PbTiO₃ (lead titanate) (space group R3m), in the BaTiO₃ lattice / GGA-PBE / lowest zone-centre optic mode frequency (negative when imaginary) 57.03 cm^-1
IrCo (space group P6₃/mmc), +3.6% (0001) biaxial strain, out-of-plane dimension fixed / GGA-PBE (remark: not the ground state) / computed energy band gap 0.00 eV
delta1-molybdenum mononitride, biaxial ε_∥ = +1.6%, (0001) plane / r²SCAN (remark: without LO-TO splitting) / maximum zone-center phonon frequency (no LO-TO splitting) 490 cm^-1
Li₂TaNbO₆ (space group R-3), biaxial ε_∥ = +2.4%, (0001) plane / MACE-MPA-0 (machine-learned potential) / energy relative to the unstrained structure 9.384 meV per atom / direction-averaged in-plane stress σ_ip (positive for tension) 5.465 GPa